Computed values

O_C in 4H-SiC (4H structure, neutral off-center O_C(h) at 1 × 10²⁰ cm⁻³) was studied in r2SCAN + T-matrix and Boltzmann transport (remark: this method missed its lab check; rough, as a distortion around the defect is nearly unstable), where its mean phonon-defect scattering rate from the mass change alone (2 THz) equals 0.0014 ns⁻¹, its mean phonon-defect scattering rate from the mass change alone (3 THz) equals 0.0073 ns⁻¹, its mean phonon-defect scattering rate from the mass change alone (4 THz) equals 0.024 ns⁻¹, its mean phonon-defect scattering rate from the mass change alone (6 THz) equals 0.13 ns⁻¹, its mean phonon-defect scattering rate from the mass change alone (8 THz) equals 0.69 ns⁻¹ and its mean phonon-defect scattering rate from the mass change alone (12 THz) equals 0.82 ns⁻¹.